{"formula": "Y3RuGa3Ge2", "sg": "P-62m, hexagonal", "xc": "PET-OMAD-S (machine-learned potential)", "bulk modulus [GPa]": 90}